Relaxed structures from a DFT study of interstitial H near the interface of GeO2 on Ge(111)

They can include metastable forms and reference structures, such as a clean host or a free molecule. Learned potentials proposed many of the starting structures, and made any amorphous part.

A periodic cell (Ge119H5O64, charge -1), relaxed in r2SCAN:
188
Lattice="12.0419 0 0 -2.007 10.4286 0 0.332 0.7601 27.855" pbc="T T T"
Ge 4.218 0.176 0.797
Ge 6.211 3.694 0.813
Ge 2.117 3.619 0.927
Ge 4.129 7.229 0.867
Ge 11.927 0.301 0.985
Ge 0.007 7.15 0.968
Ge 10.108 3.753 1.139
Ge 8.15 0.243 1.19
Ge 8.196 7.28 1.207
Ge 0.033 9.552 1.49
Ge 4.177 2.515 1.611
Ge 2.113 6.02 1.589
Ge 6.117 6.038 1.618
Ge 0.087 2.581 1.825
Ge 4.104 9.467 1.819
Ge 8.107 2.581 1.873
Ge 10.125 6.035 1.982
Ge 8.096 9.533 2.058
Ge 4.15 2.535 4.112
Ge 2.103 6.027 4.089
Ge 6.123 6.024 4.119
Ge 0.089 9.536 4.06
Ge 0.114 2.571 4.263
Ge 8.112 2.592 4.306
Ge 4.119 9.505 4.257
Ge 10.14 6.03 4.39
Ge 8.129 9.524 4.445
Ge 4.104 4.865 4.937
Ge 2.13 1.394 4.996
Ge 2.069 8.344 4.971
Ge 6.108 1.399 5.063
Ge 10.131 1.448 5.113
Ge 0.143 4.883 5.073
Ge 8.076 4.907 5.109
Ge 6.093 8.305 5.082
Ge 10.175 8.375 5.109
Ge 4.101 4.871 7.41
Ge 2.124 1.401 7.479
Ge 6.12 1.415 7.513
Ge 10.132 1.449 7.543
Ge 0.137 4.879 7.518
Ge 2.087 8.349 7.462
Ge 6.1 8.325 7.53
Ge 8.083 4.91 7.558
Ge 10.153 8.368 7.566
Ge 4.118 0.241 8.302
Ge 8.129 0.234 8.301
Ge 0.091 0.274 8.329
Ge 2.137 3.717 8.335
Ge 6.059 3.734 8.336
Ge 10.123 3.781 8.316
Ge 0.107 7.183 8.348
Ge 4.076 7.16 8.306
Ge 8.109 7.219 8.399
Ge 6.142 10.669 10.748
Ge 2.15 3.736 10.812
Ge 6.043 3.735 10.796
Ge 10.114 3.802 10.755
Ge 0.105 7.178 10.793
Ge 4.088 7.151 10.774
Ge 2.138 10.678 10.754
Ge 10.122 10.72 10.778
Ge 8.094 7.22 10.881
Ge 8.087 2.589 11.448
Ge 0.079 2.643 11.526
Ge 0.103 9.527 11.468
Ge 4.138 9.475 11.525
Ge 4.094 2.512 11.74
Ge 2.091 6.043 11.711
Ge 6.061 6.026 11.714
Ge 10.12 6.092 11.685
Ge 8.13 9.554 11.69
Ge 8.096 2.615 13.845
Ge 0.107 9.51 13.863
Ge 0.083 2.667 13.95
Ge 4.192 9.45 13.958
Ge 6.039 5.961 14.22
Ge 2.035 6.08 14.212
Ge 10.098 6.087 14.164
Ge 8.158 9.57 14.19
Ge 4.079 2.439 14.273
Ge 10.087 1.555 14.69
Ge 1.91 1.313 14.779
Ge 6.239 1.305 14.751
Ge 8.104 4.835 14.81
Ge 2.11 8.503 14.775
Ge 6.173 8.315 14.917
Ge 10.229 8.448 14.898
Ge 3.952 4.763 15.024
Ge 0.013 4.896 14.988
O 6.882 0.787 16.336
O 9.9 2.201 16.343
H 8.245 4.635 16.311
O 1.112 1.129 16.358
O 2.101 9.091 16.478
O -1.36 8.667 16.612
O 3.677 4.463 16.744
O 6.446 8.291 16.697
O 3.976 7.226 17.248
O 1.274 6.679 17.274
Ge 0.265 5.253 17.439
Ge -1.24 10.216 17.47
O 6.241 5.586 17.604
Ge 2.417 7.89 17.722
Ge 5.615 7.214 17.806
Ge 10.156 1.538 17.933
O 9.101 10.504 17.876
Ge 6.954 1.248 18.008
O 6.246 2.852 18.082
O 3.2 2.063 18.218
Ge 2.985 3.773 18.184
O 1.257 4.09 18.302
O 10.961 5.881 18.378
O 8.58 1.204 18.622
Ge 6.826 4.365 18.714
O 8.566 4.4 18.705
O 0.007 10.153 18.657
O 10.928 2.816 18.841
O 4.074 10.448 18.85
O 8.584 7.157 19.317
Ge 9.555 5.689 19.367
O 2.422 8.318 19.398
O 3.693 4.733 19.498
O 5.799 7.654 19.477
Ge 2.418 1.226 19.695
Ge 3.023 9.823 20.09
O 0.641 1.097 20.265
Ge 7.336 7.884 20.303
O 7.565 9.602 20.325
Ge 11.614 2.428 20.427
O 6.333 4.489 20.389
H 2.523 2.53 20.521
O 1.753 10.851 20.606
Ge 4.661 4.569 20.923
O 9.914 5.409 21.04
O 0.233 3.865 21.176
O 10.177 1.898 21.316
O 4.031 9.448 21.474
O 0.388 6.631 21.703
Ge 7.761 10.677 21.675
Ge 11.407 5.191 21.931
O 4.558 6.015 21.893
O 7.239 7.16 21.903
O 4.367 3.233 22.016
O 0.148 9.453 22.541
O 9.138 9.992 22.525
O 6.299 10.65 22.627
Ge 5.872 6.642 22.86
Ge 0.757 7.846 22.887
Ge 3.853 8.979 23.134
O 2.226 1.8 23.247
O 2.447 7.937 23.268
H 11.078 4.926 23.378
Ge 3.515 2.957 23.498
H 6.454 11.006 23.513
O 5.179 7.992 23.715
Ge 0.053 10.6 23.858
O 6.377 5.409 24.042
O 2.825 4.429 24.17
Ge 9.143 9.841 24.235
O -0.141 7.425 24.342
O 3.918 10.309 24.287
O 8.807 8.165 24.534
O 4.624 2.374 24.735
O -1.378 10.424 24.822
O 7.935 10.879 24.962
O 1.246 10.28 25.104
Ge 4.762 0.707 25.284
O 9.952 3.115 25.753
Ge 2.959 5.053 25.792
Ge 6.195 5.496 25.786
Ge 0.436 6.752 25.823
O 9.255 5.803 25.868
O 2.17 6.607 25.918
O -0.115 5.096 25.955
Ge 8.522 7.37 26.037
O 4.545 5.523 26.318
O 6.818 7.054 26.299
Ge 10.108 1.48 26.359
Ge 10.345 4.615 26.579
O 6.882 4.294 26.886
O 2.38 3.959 27.027
O 3.165 11.161 26.971
O -0.122 7.793 27.094
O 11.654 1.329 27.17
H 4.45 8.154 27.207
O 8.695 1.013 27.273
O 8.96 8.418 27.35

A periodic cell (Ge119H5O64, charge -1), relaxed in r2SCAN:
188
Lattice="12.0419 0 0 -2.007 10.4286 0 0.332 0.7601 27.855" pbc="T T T"
Ge 4.249 0.251 0.774
Ge 6.216 3.707 0.816
Ge 4.13 7.253 0.843
Ge 2.121 3.645 0.936
Ge -0.005 7.181 0.859
Ge 11.948 0.335 0.971
Ge 10.154 3.782 1.078
Ge 8.17 0.273 1.153
Ge 8.198 7.301 1.201
Ge 0.06 9.58 1.418
Ge 2.097 6.055 1.537
Ge 4.182 2.556 1.635
Ge 6.117 6.06 1.599
Ge 0.099 2.605 1.833
Ge 8.146 2.613 1.828
Ge 4.119 9.498 1.782
Ge 10.145 6.059 1.936
Ge 8.112 9.559 2.033
Ge 2.101 6.052 4.049
Ge 0.101 9.553 4.009
Ge 4.153 2.561 4.118
Ge 6.125 6.041 4.101
Ge 4.126 9.526 4.224
Ge 0.12 2.59 4.262
Ge 8.13 2.613 4.267
Ge 10.151 6.048 4.349
Ge 8.136 9.541 4.42
Ge 4.1 4.893 4.924
Ge 2.075 8.363 4.939
Ge 2.135 1.403 4.977
Ge 6.123 1.42 5.032
Ge 10.136 1.462 5.094
Ge 0.149 4.904 5.054
Ge 8.087 4.925 5.077
Ge 6.097 8.323 5.056
Ge 10.187 8.392 5.074
Ge 4.101 4.882 7.397
Ge 2.092 8.356 7.433
Ge 2.128 1.403 7.459
Ge 6.129 1.423 7.482
Ge 10.134 1.451 7.521
Ge 0.139 4.885 7.499
Ge 8.091 4.914 7.529
Ge 6.101 8.333 7.506
Ge 10.159 8.373 7.537
Ge 4.128 0.247 8.274
Ge 8.13 0.24 8.281
Ge 0.092 0.277 8.306
Ge 2.137 3.718 8.318
Ge 6.066 3.739 8.312
Ge 10.125 3.778 8.298
Ge 0.113 7.188 8.325
Ge 4.078 7.168 8.29
Ge 8.111 7.223 8.369
Ge 10.114 3.781 10.738
Ge 2.146 10.672 10.726
Ge 6.138 10.667 10.727
Ge 2.15 3.724 10.798
Ge 6.05 3.727 10.776
Ge 4.089 7.148 10.762
Ge 0.109 7.168 10.771
Ge 10.12 10.712 10.756
Ge 8.089 7.211 10.852
Ge 0.107 9.522 11.429
Ge 0.081 2.629 11.526
Ge 8.086 2.578 11.459
Ge 4.142 9.471 11.515
Ge 10.117 6.074 11.641
Ge 4.102 2.502 11.715
Ge 2.094 6.03 11.698
Ge 6.058 6.012 11.699
Ge 8.122 9.546 11.657
Ge 0.101 9.494 13.82
Ge 8.086 2.595 13.867
Ge 0.075 2.649 13.958
Ge 4.195 9.438 13.95
Ge 10.082 6.046 14.108
Ge 4.089 2.425 14.249
Ge 6.028 5.934 14.211
Ge 2.029 6.062 14.204
Ge 8.133 9.548 14.151
Ge 1.923 1.294 14.748
Ge 10.081 1.529 14.697
Ge 2.105 8.488 14.74
Ge 6.24 1.277 14.791
Ge 8.095 4.821 14.821
Ge 10.204 8.404 14.788
Ge 6.162 8.282 14.912
Ge 3.937 4.736 15.042
Ge -0.001 4.891 14.975
H 8.248 4.657 16.327
O 6.862 0.741 16.384
O 1.258 1.082 16.404
O 9.934 2.149 16.369
O 10.633 8.598 16.524
O 2.106 9.071 16.451
O 3.655 4.271 16.74
O 6.45 8.243 16.691
O 3.984 7.144 17.199
O 1.256 6.675 17.309
Ge 0.202 5.276 17.426
Ge -1.286 10.13 17.358
O 6.205 5.532 17.659
Ge 2.451 7.865 17.678
Ge 5.616 7.177 17.81
O 9.126 10.463 17.916
Ge 10.172 1.5 17.965
Ge 6.966 1.214 18.057
O 6.231 2.802 18.11
Ge 2.911 3.868 18.251
O 1.186 4.092 18.286
O 10.868 5.838 18.346
O 3.192 2.176 18.541
O -0.097 9.984 18.627
O 8.604 1.183 18.656
O 11.059 2.728 18.832
Ge 6.771 4.312 18.784
O 8.51 4.329 18.775
O 4.114 10.436 18.948
O 8.533 7.1 19.304
O 2.498 8.319 19.336
Ge 9.507 5.635 19.407
O 3.604 4.885 19.504
O 5.784 7.688 19.465
Ge 2.472 0.941 19.562
Ge 3.08 9.747 20.181
Ge 7.324 7.859 20.313
Ge 11.752 2.507 20.441
O 6.194 4.416 20.436
O 7.655 9.56 20.358
O 1.105 1.463 20.486
O 1.795 10.867 20.56
Ge 4.526 4.626 20.963
O 9.829 5.303 21.064
O 0.232 3.963 21.197
O 10.381 1.807 21.269
H 1.692 8.348 21.332
O 4.051 9.462 21.589
O 0.211 6.644 21.736
Ge 7.878 10.632 21.711
O 3.916 3.279 21.896
O 7.217 7.106 21.89
Ge 11.322 5.223 22.017
O 4.519 6.055 21.955
Ge 0.948 8.038 22.634
O 9.239 9.963 22.584
O 6.389 10.725 22.602
O 0.176 9.684 22.657
Ge 5.859 6.673 22.904
Ge 3.871 9.028 23.291
H 10.936 4.812 23.413
Ge 3.362 3.041 23.541
H 6.548 11.02 23.511
O 2.041 1.913 23.553
O 2.464 8.105 23.671
O 5.275 8.069 23.754
O 6.34 5.418 24.067
Ge 0.047 10.649 24.064
O 2.804 4.569 24.202
O -0.026 7.566 24.178
Ge 9.194 9.803 24.3
O 4.006 10.441 24.349
O 8.737 8.146 24.54
O 4.66 2.488 24.598
O 7.98 10.902 24.942
O -1.369 10.317 25.026
Ge 4.822 0.87 25.292
O 1.282 10.471 25.303
O 9.995 3.152 25.708
Ge 0.449 6.89 25.665
Ge 2.911 5.131 25.846
O -0.118 5.211 25.787
Ge 6.154 5.494 25.812
O 9.195 5.785 25.92
O 2.14 6.671 26.081
Ge 8.488 7.361 26.054
Ge 10.136 1.524 26.326
O 6.789 7.043 26.339
O 4.516 5.548 26.372
Ge 10.421 4.663 26.506
O 6.837 4.274 26.89
O 5.273 1.022 26.97
O 2.352 3.977 27.043
O -0.194 7.816 27.013
O 8.723 1.05 27.24
O 11.664 1.428 27.178
H 4.46 8.192 27.185
O 8.925 8.446 27.339

A periodic cell (Ge119H5O64, charge -1), relaxed in r2SCAN:
188
Lattice="12.0419 0 0 -2.007 10.4286 0 0.332 0.7601 27.855" pbc="T T T"
Ge 6.231 3.662 0.778
Ge 4.223 0.1 0.863
Ge 2.138 3.58 0.909
Ge 4.143 7.197 0.873
Ge 11.93 0.261 1.002
Ge 0.028 7.091 0.96
Ge 10.127 3.714 1.122
Ge 8.149 0.198 1.199
Ge 8.214 7.235 1.213
Ge 0.029 9.496 1.501
Ge 4.198 2.47 1.58
Ge 2.135 5.976 1.586
Ge 6.128 5.999 1.611
Ge 0.105 2.549 1.817
Ge 8.121 2.545 1.85
Ge 4.119 9.417 1.866
Ge 10.142 5.989 1.98
Ge 8.097 9.489 2.063
Ge 4.158 2.498 4.087
Ge 2.111 5.99 4.083
Ge 6.128 5.986 4.114
Ge 0.082 9.49 4.062
Ge 0.117 2.534 4.254
Ge 8.116 2.555 4.287
Ge 4.13 9.462 4.289
Ge 10.145 5.991 4.387
Ge 8.128 9.484 4.448
Ge 4.108 4.825 4.929
Ge 2.135 1.358 4.979
Ge 2.068 8.304 4.97
Ge 6.112 1.367 5.054
Ge 10.131 1.412 5.101
Ge 0.148 4.846 5.066
Ge 8.081 4.868 5.098
Ge 6.099 8.261 5.094
Ge 10.172 8.335 5.112
Ge 4.095 4.841 7.402
Ge 2.119 1.373 7.463
Ge 6.114 1.39 7.5
Ge 10.122 1.417 7.531
Ge 0.13 4.848 7.508
Ge 8.079 4.878 7.545
Ge 2.078 8.314 7.455
Ge 6.093 8.292 7.535
Ge 10.143 8.337 7.566
Ge 12.125 0.249 8.315
Ge 2.128 3.688 8.327
Ge 6.054 3.708 8.325
Ge 10.116 3.747 8.304
Ge 4.066 7.128 8.303
Ge 0.098 7.151 8.341
Ge 2.106 10.64 8.281
Ge 6.109 10.634 8.296
Ge 8.099 7.186 8.392
Ge 10.1 3.77 10.74
Ge 6.116 10.649 10.743
Ge 2.125 10.653 10.728
Ge 2.132 3.714 10.804
Ge 6.032 3.717 10.781
Ge 4.072 7.127 10.772
Ge 0.085 7.152 10.783
Ge 10.105 10.701 10.764
Ge 8.069 7.193 10.865
Ge 8.07 2.571 11.447
Ge 0.088 9.507 11.439
Ge 0.064 2.621 11.531
Ge 4.112 9.45 11.527
Ge 4.082 2.488 11.703
Ge 2.071 6.024 11.705
Ge 6.041 6 11.715
Ge 10.092 6.064 11.652
Ge 8.108 9.532 11.66
Ge 8.068 2.614 13.847
Ge 0.084 9.507 13.831
Ge 0.051 2.667 13.963
Ge 4.153 9.439 13.964
Ge 10.05 6.067 14.117
Ge 4.066 2.441 14.22
Ge 6.01 5.949 14.226
Ge 2.005 6.081 14.205
Ge 8.117 9.555 14.15
Ge 1.905 1.318 14.74
Ge 6.213 1.299 14.742
Ge 10.055 1.535 14.673
Ge 8.072 4.828 14.836
Ge 10.191 8.426 14.81
Ge 2.066 8.499 14.797
Ge 6.137 8.307 14.907
Ge 3.914 4.75 15.009
Ge -0.031 4.922 14.965
O 6.835 0.765 16.334
O 9.883 2.137 16.347
H 8.227 4.643 16.341
O 1.26 1.12 16.403
O 10.66 8.63 16.54
O 1.975 9.052 16.513
O 3.624 4.257 16.69
O 6.422 8.302 16.683
O 3.941 7.27 17.219
Ge 0.134 5.288 17.412
Ge -1.273 10.172 17.365
O 1.275 6.613 17.484
O 6.194 5.626 17.659
Ge 5.577 7.257 17.814
Ge 2.391 7.892 17.772
Ge 10.126 1.472 17.932
O 9.116 10.463 17.894
Ge 6.935 1.293 17.984
O 6.28 2.908 17.98
O 1.093 4.001 18.152
Ge 2.837 3.965 18.21
O 10.771 5.849 18.293
O 8.552 1.172 18.621
O 3.201 2.309 18.643
O -0.088 10.088 18.64
O 10.951 2.722 18.816
Ge 6.692 4.389 18.802
O 3.976 10.569 18.847
O 8.429 4.427 18.96
O 3.505 5.144 19.32
O 8.488 7.249 19.278
Ge 9.446 5.781 19.417
O 2.415 8.4 19.429
O 5.735 7.804 19.455
Ge 2.438 1.056 19.602
Ge 3.048 9.88 20.137
Ge 7.27 7.979 20.308
Ge 11.69 2.552 20.398
O 5.979 4.409 20.387
O 7.547 9.694 20.354
O 1.001 1.468 20.479
O 1.717 10.898 20.622
O 0.186 4.097 20.946
Ge 4.291 4.752 20.85
O 9.901 5.658 21.081
O 10.37 1.92 21.358
O 4.037 9.602 21.529
O 3.382 3.544 21.638
O 0.433 6.736 21.686
Ge 7.806 10.736 21.726
O 4.481 6.184 21.843
Ge -0.618 5.332 21.895
O 7.181 7.184 21.867
O 9.134 9.944 22.536
O 0.126 9.469 22.599
O 6.33 10.863 22.637
Ge 5.8 6.704 22.847
Ge 0.795 7.894 22.933
H 5.261 2.737 22.968
O 2.468 1.768 23.242
Ge 3.854 9.097 23.201
H 11.146 4.927 23.318
O 2.495 7.998 23.257
Ge 3.805 2.948 23.385
H 8.524 0.643 23.564
O 5.219 8.116 23.699
Ge 0.146 10.649 23.91
O 6.295 5.46 24.022
O 3.1 4.442 24.129
Ge 9.226 9.847 24.254
O 3.876 10.448 24.311
O -0.079 7.35 24.352
O 8.978 8.157 24.557
O -1.352 10.575 24.8
O 7.952 10.812 24.98
O 1.274 10.123 25.149
O 4.336 2.372 25.175
Ge 4.692 0.712 25.428
O 9.933 3.059 25.764
Ge 3.072 4.943 25.773
Ge 6.207 5.517 25.782
O 9.281 5.762 25.85
Ge 0.514 6.647 25.814
O -0.098 5.007 25.906
O 2.236 6.498 25.901
Ge 8.592 7.346 26.028
O 6.874 7.074 26.247
Ge 10.102 1.428 26.371
O 4.598 5.508 26.429
Ge 10.367 4.569 26.556
O 6.953 4.317 26.861
O 2.383 3.925 27.027
O -0.089 7.66 27.097
O 3.167 10.876 27.091
O 11.641 1.286 27.195
H 4.469 8.145 27.219
O 8.689 0.948 27.282
O 9.011 8.372 27.368

A periodic cell (Ge119H5O64, charge -1), relaxed in r2SCAN:
188
Lattice="12.0419 0 0 -2.007 10.4286 0 0.332 0.7601 27.855" pbc="T T T"
Ge 4.086 7.228 0.437
Ge 6.142 3.708 0.843
Ge 4.209 0.195 0.868
Ge 11.879 0.258 1
Ge 2.088 3.623 0.976
Ge -0.021 7.089 1.003
Ge 8.058 0.175 1.197
Ge 10.062 3.718 1.181
Ge 8.106 7.228 1.245
Ge 0.003 9.519 1.461
Ge 2.168 6.051 1.559
Ge 5.957 6.074 1.598
Ge 4.131 2.509 1.686
Ge 0.053 2.544 1.825
Ge 8.041 2.534 1.848
Ge 4.05 9.312 1.783
Ge 10.068 6.015 2
Ge 8.033 9.499 2.062
Ge 0.057 9.507 4.045
Ge 2.063 6 4.065
Ge 6.081 5.995 4.101
Ge 4.114 2.528 4.161
Ge 4.076 9.483 4.225
Ge 0.074 2.542 4.265
Ge 8.067 2.561 4.29
Ge 10.098 5.995 4.405
Ge 8.085 9.491 4.447
Ge 4.062 4.861 4.95
Ge 2.092 1.364 4.993
Ge 2.038 8.314 4.957
Ge 6.073 1.365 5.063
Ge 10.087 1.417 5.099
Ge 0.114 4.857 5.067
Ge 8.03 4.878 5.102
Ge 6.041 8.275 5.067
Ge 10.14 8.348 5.099
Ge 4.07 4.854 7.415
Ge 2.057 8.325 7.447
Ge 2.094 1.376 7.472
Ge 6.094 1.393 7.507
Ge 10.098 1.42 7.53
Ge 0.107 4.849 7.508
Ge 8.055 4.877 7.55
Ge 6.066 8.301 7.515
Ge 10.126 8.343 7.558
Ge 12.104 0.251 8.315
Ge 2.108 3.692 8.33
Ge 6.03 3.712 8.331
Ge 10.098 3.749 8.302
Ge 4.046 7.141 8.304
Ge 0.082 7.154 8.336
Ge 2.086 10.646 8.288
Ge 6.088 10.635 8.293
Ge 8.077 7.191 8.376
Ge 10.104 3.767 10.734
Ge 6.112 10.647 10.737
Ge 2.122 10.657 10.738
Ge 2.131 3.71 10.807
Ge 6.028 3.716 10.788
Ge 4.072 7.131 10.771
Ge 0.089 7.15 10.78
Ge 10.105 10.701 10.761
Ge 8.068 7.195 10.855
Ge 8.077 2.57 11.432
Ge 0.088 9.504 11.438
Ge 0.065 2.617 11.534
Ge 4.111 9.451 11.531
Ge 10.097 6.059 11.642
Ge 8.109 9.534 11.645
Ge 4.081 2.493 11.723
Ge 2.078 6.018 11.705
Ge 6.043 6.002 11.712
Ge 8.091 2.611 13.826
Ge 0.099 9.487 13.83
Ge 0.068 2.651 13.967
Ge 4.167 9.431 13.969
Ge 10.068 6.052 14.108
Ge 8.135 9.556 14.128
Ge 6.024 5.948 14.223
Ge 2.04 6.056 14.209
Ge 4.08 2.433 14.252
Ge 1.921 1.294 14.747
Ge 6.245 1.298 14.718
Ge 10.069 1.532 14.684
Ge 8.087 4.819 14.822
Ge 10.195 8.406 14.79
Ge 2.083 8.471 14.79
Ge 6.168 8.31 14.894
Ge -0.003 4.911 14.96
Ge 3.953 4.742 15.057
O 6.986 0.814 16.283
H 8.254 4.621 16.324
O 1.277 1.079 16.414
O 9.932 2.136 16.368
O 10.637 8.584 16.534
O 1.98 8.99 16.519
O 6.514 8.324 16.668
O 3.773 4.363 16.794
O 4.046 7.289 17.23
Ge 0.239 5.242 17.41
Ge -1.261 10.121 17.352
O 1.463 6.486 17.549
O 6.301 5.652 17.677
Ge 5.685 7.287 17.806
Ge 2.473 7.86 17.768
Ge 7.017 1.308 17.939
O 9.158 10.459 17.938
Ge 10.182 1.475 17.95
O 6.364 2.927 17.975
O 1.178 3.919 18.139
Ge 2.921 3.887 18.226
O 10.933 5.854 18.352
O 3.292 2.207 18.546
O -0.065 9.992 18.619
O 8.606 1.176 18.652
O 3.977 10.595 18.715
O 11.011 2.726 18.843
Ge 6.831 4.398 18.771
O 8.566 4.416 18.931
O 8.606 7.215 19.308
Ge 9.58 5.758 19.43
O 2.512 8.383 19.419
Ge 2.528 0.962 19.518
O 3.51 4.916 19.531
O 5.845 7.814 19.455
Ge 3.165 9.876 20.073
Ge 7.377 7.957 20.312
O 7.711 9.663 20.346
O 1.15 1.483 20.44
Ge 11.818 2.54 20.386
O 6.164 4.411 20.387
O 1.795 10.847 20.569
Ge 4.512 4.651 20.932
O 0.344 4.055 21.006
O 10.034 5.605 21.095
O 10.53 1.893 21.383
O 4.154 9.53 21.442
H 4.841 10.184 21.68
Ge 7.928 10.722 21.71
O 0.577 6.695 21.758
O 3.952 3.27 21.852
Ge -0.494 5.298 21.929
O 7.242 7.159 21.862
O 4.548 6.048 21.963
O 6.335 10.901 22.416
O 0.312 9.451 22.635
O 9.182 9.915 22.607
Ge 5.9 6.677 22.884
Ge 0.927 7.85 23.012
O 2.115 1.762 23.335
H 11.251 4.889 23.348
O 2.626 7.925 23.325
H 6.33 10.996 23.378
Ge 3.363 2.972 23.462
O 5.396 8.099 23.74
O 6.432 5.394 24.003
Ge 0.101 10.563 23.966
O 2.641 4.402 24.174
Ge 9.183 9.761 24.329
O -0.101 7.408 24.371
Ge 3.849 8.63 24.39
O 3.987 10.418 24.392
O 4.627 2.471 24.582
O 8.816 8.089 24.581
O -1.318 10.278 24.921
O 7.953 10.835 24.949
O 1.341 10.354 25.188
Ge 4.815 0.885 25.331
Ge 6.166 5.447 25.748
O 9.834 3.041 25.799
Ge 2.887 4.989 25.804
H 3.703 8.215 25.835
O -0.224 5.004 25.906
O 9.163 5.722 25.922
Ge 0.328 6.661 25.872
O 2.053 6.51 26
O 4.474 5.617 26.072
Ge 8.474 7.308 26.087
O 6.764 7.007 26.29
Ge 10.047 1.407 26.387
Ge 10.265 4.535 26.622
O 6.726 4.235 26.891
O 5.151 1.061 27.017
O 2.441 3.886 27.071
O -0.243 7.686 27.141
O 11.604 1.29 27.177
O 8.646 0.875 27.275
O 8.892 8.376 27.383

A periodic cell (Ge119H5O64, charge +1), relaxed in r2SCAN:
188
Lattice="12.0419 0 0 -2.007 10.4286 0 0.332 0.7601 27.855" pbc="T T T"
Ge 4.136 0.19 0.835
Ge 6.191 3.711 0.819
Ge 2.094 3.68 0.907
Ge 4.135 7.264 0.86
Ge 0.031 7.2 0.997
Ge 11.987 0.327 1.071
Ge 10.078 3.753 1.096
Ge 8.221 7.239 1.163
Ge 8.168 0.365 1.287
Ge 4.143 2.546 1.584
Ge 2.123 6.064 1.612
Ge 6.113 6.058 1.613
Ge 0.03 9.562 1.623
Ge 0.076 2.628 1.832
Ge 4.108 9.524 1.755
Ge 8.079 2.671 1.981
Ge 10.148 6.03 1.965
Ge 8.102 9.52 1.993
Ge 4.137 2.561 4.096
Ge 2.11 6.052 4.108
Ge 6.126 6.052 4.119
Ge 0.085 9.553 4.139
Ge 4.115 9.544 4.213
Ge 0.104 2.606 4.269
Ge 8.105 2.665 4.387
Ge 10.157 6.047 4.383
Ge 8.119 9.528 4.396
Ge 4.11 4.883 4.933
Ge 2.122 1.429 5
Ge 2.086 8.37 4.978
Ge 6.096 1.428 5.051
Ge 10.124 1.456 5.091
Ge 0.148 4.905 5.088
Ge 8.083 4.971 5.144
Ge 6.08 8.337 5.057
Ge 10.156 8.388 5.114
Ge 4.104 4.875 7.409
Ge 2.121 1.417 7.476
Ge 6.107 1.424 7.5
Ge 10.128 1.441 7.525
Ge 0.134 4.884 7.526
Ge 6.093 8.339 7.512
Ge 2.096 8.356 7.461
Ge 8.085 4.936 7.582
Ge 10.142 8.374 7.57
Ge 4.113 0.249 8.29
Ge 8.114 0.243 8.285
Ge 0.091 0.284 8.316
Ge 2.136 3.724 8.332
Ge 6.063 3.74 8.332
Ge 10.119 3.77 8.304
Ge 0.108 7.19 8.332
Ge 4.08 7.163 8.293
Ge 8.096 7.239 8.403
Ge 10.108 3.769 10.744
Ge 2.132 10.67 10.739
Ge 6.119 10.662 10.735
Ge 2.144 3.725 10.806
Ge 6.048 3.728 10.796
Ge 4.096 7.136 10.759
Ge 0.107 7.168 10.774
Ge 10.125 10.719 10.764
Ge 8.082 7.219 10.874
Ge 0.102 9.515 11.444
Ge 0.079 2.632 11.538
Ge 8.08 2.57 11.469
Ge 4.12 9.453 11.511
Ge 10.115 6.068 11.625
Ge 8.122 9.561 11.637
Ge 4.092 2.505 11.714
Ge 2.097 6.031 11.685
Ge 6.059 6.014 11.716
Ge 0.107 9.471 13.838
Ge 8.084 2.591 13.881
Ge 4.17 9.401 13.947
Ge 0.088 2.664 13.976
Ge 10.079 6.045 14.086
Ge 8.147 9.569 14.114
Ge 4.076 2.416 14.239
Ge 6.041 5.948 14.228
Ge 2.074 6.043 14.185
Ge 1.92 1.276 14.75
Ge 6.21 1.252 14.717
Ge 10.093 1.542 14.692
Ge 8.102 4.822 14.821
Ge 2.089 8.442 14.794
Ge 10.187 8.392 14.77
Ge 6.184 8.318 14.878
Ge 3.976 4.721 15.049
Ge 0.023 4.935 14.95
O 6.704 0.592 16.349
H 8.291 4.667 16.323
O 1.271 1.037 16.42
O 9.936 2.167 16.392
O 10.57 8.542 16.536
O 1.918 8.879 16.55
O 6.547 8.393 16.655
O 3.768 4.376 16.799
O 4.103 7.339 17.271
Ge -1.279 10.075 17.338
Ge 0.281 5.199 17.416
O 6.352 2.942 17.733
O 6.308 5.724 17.656
O 1.552 6.358 17.793
Ge 5.749 7.373 17.819
Ge 2.497 7.792 17.791
Ge 6.931 1.308 17.887
Ge 10.201 1.493 17.951
O 9.165 10.481 17.974
O 1.147 3.771 18.065
Ge 2.897 3.776 18.169
O 10.992 5.73 18.433
O 3.335 2.092 18.457
O 8.566 1.13 18.581
Ge 6.809 4.373 18.621
O -0.088 9.913 18.612
O 8.543 4.268 18.723
O 10.857 2.692 19.038
O 4.122 10.855 19.139
O 8.618 6.99 19.327
Ge 9.573 5.513 19.391
O 2.629 8.392 19.427
Ge 2.52 0.901 19.452
O 3.428 4.735 19.543
O 5.987 7.972 19.454
H 8.207 0.979 20.064
O 6.178 4.306 20.248
Ge 3.113 9.888 20.151
O 1.197 1.511 20.37
Ge 7.5 7.828 20.352
Ge 11.856 2.521 20.465
O 8.225 9.427 20.5
O 1.699 10.779 20.614
Ge 4.543 4.529 20.853
O 8.164 0.867 21.081
O 0.327 4.035 21.121
O 9.836 5.153 21.069
H 5.382 10.69 21.334
O 10.802 1.685 21.617
O 0.038 6.786 21.628
O 4.125 9.726 21.601
Ge 7.825 10.704 21.596
O 4.549 6.02 21.75
O 4.175 3.199 21.916
O 7.2 7.122 21.923
Ge 11.349 5.214 21.957
O -0.186 9.551 22.422
Ge 5.787 6.604 22.831
Ge 0.511 7.986 22.79
O 2.255 8.039 22.756
O 2.005 1.963 23.125
O 7.463 10.075 23.138
Ge 3.675 8.944 23.158
Ge 3.371 2.999 23.449
H 11.139 4.891 23.412
O 5.02 7.953 23.645
Ge -0.333 10.773 23.674
O 6.244 5.364 24.001
O 2.832 4.521 24.12
O 10.046 10.848 24.152
O -0.177 7.57 24.335
Ge 8.655 9.842 24.403
O 3.549 10.139 24.402
O 8.966 8.143 24.495
O 4.443 2.291 24.641
O 0.767 10.384 24.99
Ge 2.357 11.083 25.275
O 10.317 3.063 25.608
O 9.23 5.648 25.669
O 2.206 6.745 25.699
O 7.811 10.494 25.749
Ge 2.936 5.155 25.75
Ge 6.166 5.503 25.767
Ge 0.472 6.922 25.808
Ge 8.591 7.243 25.946
O -0.088 5.282 25.989
O 6.858 7.071 26.135
O 4.523 5.582 26.307
Ge 10.251 1.565 26.524
Ge 10.399 4.599 26.494
O 6.859 4.329 26.88
O 2.777 11.064 26.941
O 2.315 4.095 26.985
O 0.068 8.021 27.079
O 11.85 1.327 27.207
H 4.45 8.153 27.196
O 9.129 8.156 27.312
O 8.81 1.726 27.483
